Crystal  System  Method  Remark  Result
an isolated pair of neutral Be and K atoms  lowest electronic state found, spin-unrestricted  scalar-relativistic LDA  unlike r2SCAN's  excess of α over β electrons at an interatomic distance of 0.4 Å 1; excess of α over β electrons at an interatomic distance of 0.7 Å 1; excess of α over β electrons at an interatomic distance of 1.1 Å 1; excess of α over β electrons at an interatomic distance of 1.2 Å 1; excess of α over β electrons at an interatomic distance of 1.3 Å 1; excess of α over β electrons at an interatomic distance of 1.4 Å 1
isolated neutral Si–V atom pair  lowest electronic state found, unrestricted calculation  scalar-relativistic r2SCAN  -  excess of α over β electrons at an interatomic distance of 0.45 Å 1; excess of α over β electrons at an interatomic distance of 0.5 Å 1; excess of α over β electrons at an interatomic distance of 0.6 Å 1; excess of α over β electrons at an interatomic distance of 0.7 Å 3; excess of α over β electrons at an interatomic distance of 0.9 Å 3; excess of α over β electrons at an interatomic distance of 1 Å 3